crystal & space group & method & remark & top zone-centre optical mode [1/cm] \\
\hline
HfW & Fd-3m & DFT-PBEsol & without LO-TO splitting & 164 \\